formula & case & functional & remark & ΔΔE_TS (covered − clean, each vs. gas phase) [eV] \\
\hline
reaction TiCpCl3* → TiCpCl2* + Cl* on Al-terminated Al3Ti(110) precovered with 2.9 CH3CH(CH2)CH3 per nm² & 1.4 nm² cell & optB88-vdW//rev-vdW-DF2 & the same calculation in rev-vdW-DF2 missed its lab check on clean surfaces' barriers; the layer rearranges into a higher form than its reference, and a lower one may exist; the search may have missed a lower arrangement of the layer; it binds differently on the clean surface & 0.11 \\
reaction Ru(MeCp)2* → Ru(cyclo[C(CH2)CHCHCHCH])(MeCp)* + H* on Ru(0001) precovered with 10.1 H per nm² & 1.59 nm² cell & RPBE//rev-vdW-DF2 & the search may have missed a lower arrangement of the layer & 0.32 \\
reaction Rh(EtCp)(chd)* → Rh(chd)* + (EtCp)* on Rh(211) precovered with 11.2 H per nm² & 1.78 nm² cell, chd: 1,3-cyclohexadiene & rev-vdW-DF2 & this method missed its lab check on clean surfaces' barriers; the saddle has no imaginary mode on a rigid slab; an earlier saddle may be higher; it binds differently on the clean surface; the clean surface's value is doubtful & 0.79 \\
reaction Ir(EtCp)(chd)* → Ir(EtCp)* + chd* on Ir(211) precovered with 5.5 H per nm² & 1.82 nm² cell, chd: 1,3-cyclohexadiene & r2SCAN+rVV10//rev-vdW-DF2 & the same calculation in rev-vdW-DF2 missed its lab check on clean surfaces' barriers; DFT didn't follow the whole path; the saddle is mainly another motion than the bond's breaking; the clean surface's value is doubtful & 2.18 \\
SiH$_2$I$_2$* dissociation to SiH$_2$I* + I* on the (112) face of Si-terminated tetragonal MoSi$_2$ carrying 9.7 CO per nm² & 1.24 nm² cell & RPBE//rev-vdW-DF2 & the layer has a lower arrangement that the search missed; the barrier may be too high, as the path starts above the reactants' lowest state; the surface itself rearranges; counts from the reactant's rearranged layer; the top may be too high, as its layer is in a higher form than the reactant's; may include a further rebuilding of the surface; it binds differently on the clean surface & 2.51 \\
the reaction Co(EtCp)2* → Co(cyclo[C(CHCH3)CHCHCHCH])(EtCp)* + H* on Si-terminated CoSi2(111) precovered with 6.1 Co per nm² & 1.49 nm² cell & r2SCAN+rVV10//rev-vdW-DF2 & the same calculation in rev-vdW-DF2 missed its lab check on clean surfaces' barriers; may include the slab's own magnetism; it binds differently on the clean surface & -0.84 \\
reaction Ni(CH2CHCH2)(Cp)* → Ni(CH2CCH2)(Cp)* + H* on Ni-terminated δ-Ni2Si(100) (axes b < a < c) precovered with 5.7 CH3 per nm² & 1.05 nm² cell & RPBE//rev-vdW-DF2 & the layer rearranges into a higher form than its reference, and a lower one may exist; it binds differently on the clean surface & 1.14 \\
surface reaction Al(CH$_3$)F* → Al(CH$_3$)* + F* on RhAl (110), Al/Rh-terminated, carrying 6.9 Al(CH$_3$) per nm² beforehand & 1.01 nm² cell & r2SCAN+rVV10//rev-vdW-DF2 & the same calculation in rev-vdW-DF2 missed its lab check on clean surfaces' barriers; the saddle has no imaginary mode on a rigid slab; the surface itself rearranges; the layer rearranges into a higher form than its reference, and a lower one may exist & 2.36 \\
reaction MoO$_2$Br$_2$* + Al* → MoO$_2$Br* + AlBr* on Mo(321) precovered with 5.4 Al per nm² & 1.11 nm² cell & r2SCAN+rVV10//rev-vdW-DF2 & the same calculation in rev-vdW-DF2 missed its lab check on clean surfaces' barriers & 1.75 \\